Computed values

When V_Si with 3 H atoms added, near the interface of HfO2 on Si(001) (distance from interface 1 3.1 Å, within Si, upper (001) face adjoining HfO2) is calculated with HISS (remark: one site in one model; shallow levels aren't counted), the stable charge with the Fermi level at the VBM of Si is 1 e and the stable charge with the Fermi level at the CBM of Si is -1 e.

We ran hybrid DFT (HSE06) on C on Si's site with added H near the interface of nitrided SiO2 on the polar faces of 4H-SiC (nitrided SiO2/4H-SiC interface 1 (Si face, (0001)), 0.7 Å into the 4H-SiC) (remark: one site in one model; the passivant doesn't stay bonded at the defect; its depth differs with its charge; not checked against measurements) and found that its binding energy (positive if bound) relative to a free H atom (charge +2 before and after) is 3.55 eV.

When layered hexagonal GaN alloyed with Ca and Hf (16.7% and 16.7% of the cation sublattice, respectively), flat layers imposed (Ga32Ca8Hf8N48 SQS supercell, one configuration, coherent with wurtzite (0001) at 0% biaxial strain) is calculated with r²SCAN+rVV10, the mean Bader charge of Ga is 1.65 e, the mean Bader charge of Ca is 1.41 e, the mean Bader charge of Hf is 2.35 e and the mean Bader charge of N is -1.73 e.

We ran RPBE on Zr (space group P63/mmc) (under (0001)[1-100] shear, all other stress components relaxed) and found that its true shear stress (at 1.4% shear strain) is 0.40 GPa, its true shear stress (at 3.5% shear strain) is 0.98 GPa, its true shear stress (at 7% shear strain) is 1.86 GPa, its true shear stress (at 10.5% shear strain) is 2.61 GPa, its true shear stress (at 14% shear strain) is 3.12 GPa and its true shear stress (at 15.8% shear strain) is 3.23 GPa.